Task: estimate the HSE06 result for N_O near the SiO2/Al0.25Ga0.75N polar-face interfaces (5.6 Å into the amorphous SiO2 from interface 1, the metal face, (0001), of Al0.25Ga0.75N against SiO2, at a site bonded to 2 Si) (remark: one site in one model; this method missed its lab check).
Answer: optical (vertical) defect level for charge 0 → -1, referenced to the valence band edge of Al0.25Ga0.75N 3.87 eV, relaxation energy after the vertical transition from charge 0 to -1 1.33 eV, optical (vertical) defect level for charge -1 → 0, referenced to the valence band edge of Al0.25Ga0.75N 1.27 eV, relaxation energy after the vertical transition from charge -1 to 0 1.27 eV and ΔQ between the relaxed geometries of charge states 0 and -1 2.0 amu^½ Å